Calculated properties

r2SCAN gives an O vacancy–Y complex (2 Y in place of 2 neighbouring Hf) near the interface between monoclinic HfO₂(001) and amorphous SiO₂ (interface 1, 0.2 Å deep in the monoclinic HfO₂) (remark: one site in one model; the defect moves or rebonds away from this site; not checked against measurements) a passivation reaction energy (negative if exothermic) exchanging atoms with hcp Y and hcp Hf (Fermi level at mid-gap of monoclinic HfO2) of -0.32 eV.